DFT results

Mg4Rh3Pt (I4/mmm) by DFT-r2SCAN => density of states at the Fermi level 0.41 per eV per atom